DFT results

DFT-PBEsol run on diffusion of the Ir self-interstitial along the Σ5 (310)[001] symmetric tilt grain boundary in CsCl-type IrAl (remark: not checked against measurements) finished: defect formation energy at the boundary minus that of the same defect in bulk IrAl = -7.49 eV
DFT-PBEsol run on diffusion of the Ir self-interstitial along the coincidence interface of IrAl(110) with Ta-terminated WC-type TaN(0001), matched at 9:16 surface cells, rotated by 5.9°, TaN strained by -0.4% and -4.2% (remark: the same calculation in r2SCAN missed its lab check; an idealized interface) finished: defect formation energy at the boundary minus that of the same defect in bulk IrAl = -3.72 eV
RPBE run on diffusion of the Al vacancy along the metastable form of the coincidence interface of IrAl(110) with O-terminated α-quartz SiO2(0001), periodic interface cell with 10:6 surface cells, 0° between the lattices, SiO2 strain 1.4% × -0.6% (remark: the same calculation in r2SCAN missed its lab check; an idealized interface; the clean interface may be only metastable) finished: defect formation energy at the boundary minus that of the same defect in bulk IrAl = 0.77 eV